Within r²SCAN+rVV10, cubic Cs₄RbCa₃Br₁₂ [Im-3m] is found to have a reflectance (450 nm) of 7 %, a reflectance (550 nm) of 6 %, a reflectance (633 nm) of 6 % and a reflectance (650 nm) of 6 %.